crystal & space group & method & remark & formation enthalpy [eV/atom] \\
\hline
B$_5$N$_3$P$_2$ & #44 & PBEsol & - & -0.61 \\
BeHg3Te3S & R3m & optB88-vdW & - & -0.19 \\
NbTaAl2 & Cmmm & r²SCAN & - & -0.31 \\
In$_3$BSbAs$_3$ & #38 & r²SCAN & - & -0.09 \\
Ra$_2$ZnSO$_6$ & #225 & HSE06 & - & -1.60 \\
FrNa$_2$TaO$_4$ & #121 & LDA & - & -2.46 \\
TiAgCu4 & F-43m & HSE06 & - & 0.02 \\
YAu$_2$Si$_2$ & #139 & PBEsol & - & -0.65 \\
LaMn2AlGaB & P4mm & SevenNet-0 (machine-learned potential) & - & -0.46 \\
LaOs$_2$Al$_2$B & #123 & SCAN & doubtful: it includes the strain energy of another functional's geometry & -0.62 \\
SrNiLiGa & #160 & r²SCAN & - & -0.27 \\
Ti$_6$ZnSi & #187 & r²SCAN & - & -0.32 \\